Within DFT-r2SCAN, monoclinic Mn3PdP4 in P21/m is found to have a largest atom-resolved magnetic moment of 2.35 μ_B, a J_s of 0.00 T, an unsigned degree of spin polarisation at E_F of 0.00 % and an energy of the lowest non-ferromagnetic order relative to the ferromagnetic state of -36 meV per magnetic atom.

CsAs2Cl7 in Pnma was studied in DFT-r2SCAN, where its bulk modulus B_0 equals 7 GPa.